When InNbO4(010)/ZnO(10-10) is calculated with r2SCAN+rVV10, the work of separation is 1.86 J/m2, the shortest interatomic distance across the interface is 1.98 angstrom and the interfacial dipole energy is -0.179 eV.
We ran r2SCAN+rVV10 on TlAlF4(001)/cubic LaAlO3(100) and found that its work of separation is 1.31 J/m2, its shortest interatomic distance across the interface is 2.33 angstrom and its interfacial dipole energy is 0.866 eV.
We ran r2SCAN+rVV10 on Fm-3m Cu(100) on P-4m2 InGaP2(001) [zincblende (100)] (remark: this method failed a lab check: work of separation) and found that its work of separation is 1.80 J/m2.
When InGaO3(10-10)/NaYS2(0001) is calculated with r2SCAN+rVV10, the work of separation is 0.510 J/m2, the shortest interatomic distance across the interface is 2.30 angstrom and the interfacial dipole energy is 1.75 eV.